First-principles data

According to PBEsol, B4P2NSb (space group #115) (remark: without LO-TO splitting) has a highest phonon wavenumber at q = 0 (without LO–TO splitting) of 818 cm⁻¹. At the PET-MAD-S 1.6 (machine-learned potential) level, MgCd3SeTe3 (space group #25) (remark: without LO-TO splitting) shows a highest phonon wavenumber at q = 0 (without LO–TO splitting) of 274 cm⁻¹. At the r²SCAN level, SrCo2In2 (space group #139) (remark: without LO-TO splitting) shows a highest phonon wavenumber at q = 0 (without LO–TO splitting) of 240 cm⁻¹. According to LDA, Cd2SnSiAs4 (space group #121) (remark: without LO-TO splitting) has a highest phonon wavenumber at q = 0 (without LO–TO splitting) of 389 cm⁻¹. According to SevenNet-0 (machine-learned potential), Li2ScBO4 (space group I-4) (remark: without LO-TO splitting) has a highest phonon wavenumber at q = 0 (without LO–TO splitting) of 811 cm⁻¹. According to r²SCAN, Cd4S3Te (space group Cm) (-1.5% uniaxial strain along [100]) (remark: without LO-TO splitting) has a highest phonon wavenumber at q = 0 (without LO–TO splitting) of 280 cm⁻¹. According to LDA, Hf2NiSn3 (space group #166) (remark: without LO-TO splitting) has a highest phonon wavenumber at q = 0 (without LO–TO splitting) of 276 cm⁻¹. According to PET-OMat-S (machine-learned potential), CeCoGe3 (space group #107) (remark: without LO-TO splitting) has a highest phonon wavenumber at q = 0 (without LO–TO splitting) of 292 cm⁻¹. At the r²SCAN level, MgScNO (space group #123) (under 10 GPa pressure) (remark: without LO-TO splitting) shows a highest phonon wavenumber at q = 0 (without LO–TO splitting) of 589 cm⁻¹. According to PBEsol, FeGa2Al6 (space group P-62m) (remark: without LO-TO splitting) has a highest phonon wavenumber at q = 0 (without LO–TO splitting) of 324 cm⁻¹. At the PBEsol level, Pb2AsI (space group #166) (remark: without LO-TO splitting) shows a highest phonon wavenumber at q = 0 (without LO–TO splitting) of 134 cm⁻¹. At the HSE06 level, Ta7Pt (space group I4/mmm) (-1% uniaxial strain along [100]) (remark: without LO-TO splitting) shows a highest phonon wavenumber at q = 0 (without LO–TO splitting) of 196 cm⁻¹. At the PET-OMat-S (machine-learned potential) level, NaLaTe2 (space group P-3m1) (remark: without LO-TO splitting) shows a highest phonon wavenumber at q = 0 (without LO–TO splitting) of 169 cm⁻¹. At the PET-OMAD-S (machine-learned potential) level, Ta2InC (space group R3m) (on the lattice of Hf2InC) (remark: without LO-TO splitting) shows a highest phonon wavenumber at q = 0 (without LO–TO splitting) of 615 cm⁻¹. At the r²SCAN level, rhombohedral BiFeO3 (space group #161) (remark: without LO-TO splitting) shows a highest phonon wavenumber at q = 0 (without LO–TO splitting) of 630 cm⁻¹. In experiments on it, the highest zone-centre phonon is 598.84 cm⁻¹ (R3c, E mode, highest Raman-active mode). According to PBEsol, BaMg2P2O8 (space group #148) (remark: without LO-TO splitting) has a highest phonon wavenumber at q = 0 (without LO–TO splitting) of 1146 cm⁻¹. At the LDA+SOC level, SrCaSb (space group #139) (under 8 GPa pressure) (remark: without LO-TO splitting) shows a highest phonon wavenumber at q = 0 (without LO–TO splitting) of 243 cm⁻¹. According to PET-OMat-S (machine-learned potential), Sc4PAs3 (space group #65) ([010] axis strained uniaxially by -1.5%) (remark: without LO-TO splitting) has a highest phonon wavenumber at q = 0 (without LO–TO splitting) of 301 cm⁻¹. At the vdW-DF-cx level, CaZnO2 (space group #152) (remark: without LO-TO splitting) shows a highest phonon wavenumber at q = 0 (without LO–TO splitting) of 610 cm⁻¹. At the r²SCAN level, ZnBeSe2 (space group #122) (strained +1.5% in shear between [110] and [001]) (remark: without LO-TO splitting) shows a highest phonon wavenumber at q = 0 (without LO–TO splitting) of 513 cm⁻¹. According to PET-OMAD-S+D3(BJ) (machine-learned potential), ZnCd2HgSe4 (space group Pmm2) (remark: without LO-TO splitting) has a highest phonon wavenumber at q = 0 (without LO–TO splitting) of 218 cm⁻¹. According to PBEsol, Ta7In (space group Fm-3m) (remark: without LO-TO splitting) has a highest phonon wavenumber at q = 0 (without LO–TO splitting) of 209 cm⁻¹. At the PBEsol level, Na3SbS4 (space group #215) (remark: without LO-TO splitting) shows a highest phonon wavenumber at q = 0 (without LO–TO splitting) of 357 cm⁻¹. According to PBEsol, Ba2SiS4 (space group #40) (remark: without LO-TO splitting) has a highest phonon wavenumber at q = 0 (without LO–TO splitting) of 514 cm⁻¹. According to PET-OMat-S (machine-learned potential), SrLiSi (space group #194) (remark: without LO-TO splitting) has a highest phonon wavenumber at q = 0 (without LO–TO splitting) of 342 cm⁻¹. At the r²SCAN level, RbZnBiF6 (space group #149) (remark: without LO-TO splitting) shows a highest phonon wavenumber at q = 0 (without LO–TO splitting) of 434 cm⁻¹. At the EAM (force field) level, TaAu5 (space group #123) (remark: doubtful: it relaxed to a cell whose proportions differ from the given one's by over 8%; without LO-TO splitting) shows a highest phonon wavenumber at q = 0 (without LO–TO splitting) of 123 cm⁻¹. According to r²SCAN, Mg3NBi (space group Pm-3m) (at 10 GPa) (remark: without LO-TO splitting) has a highest phonon wavenumber at q = 0 (without LO–TO splitting) of 525 cm⁻¹. At the r²SCAN+SOC level, V2Pd (space group Fmmm) (remark: without LO-TO splitting) shows a highest phonon wavenumber at q = 0 (without LO–TO splitting) of 311 cm⁻¹. At the PET-OMAD-S (machine-learned potential) level, B4PAs2Sb (space group #25) (remark: without LO-TO splitting) shows a highest phonon wavenumber at q = 0 (without LO–TO splitting) of 743 cm⁻¹. At the PBEsol level, WPtCd (space group P4/nmm) (-1.5% biaxial strain in the (001) plane) (remark: without LO-TO splitting) shows a highest phonon wavenumber at q = 0 (without LO–TO splitting) of 220 cm⁻¹. According to PET-OMAD-S (machine-learned potential), Ag2CuVTe4 (space group #111) (remark: without LO-TO splitting) has a highest phonon wavenumber at q = 0 (without LO–TO splitting) of 269 cm⁻¹.